According to PBEsol on HSE06 geometries, a H interstitial complexed with N at the O position in θ-Al₂O₃ (C2/m) (charge +1, spin 1/2, on the O site with 3 Al at a mean 1.79 Å, about C1 symmetry, nucleus: Al with 5 O at 1.87 to 2.03 Å and 1 N at 1.91 Å, 1.91 Å from the atom with the most spin) (remark: this charge is never the stable one) has an e²qQ/h of ²⁷Al of -6.74 MHz and a local spin population from Voronoi analysis of -0.001 electrons.

According to HSE06, Mg at the Al position complexed with Ca at the Al position in 2H-AlN (charge 0, spin 1, about Cs symmetry, nucleus: Al with 4 N at 1.86 to 1.94 Å, 1.94 Å from the atom with the most spin) (remark: the ground state is unsure) has an e²qQ/h of ²⁷Al of 8.95 MHz, a η_EFG of 0.22, a local spin population from Voronoi analysis of -0.001 electrons, a net s-electron spin within the atom's projector augmented-wave sphere of -0.002 electrons, an atomic p spin population ρp (PAW sphere) of -0.005 electrons and a d contribution to the site's PAW-sphere spin magnetisation of 0.003 electrons.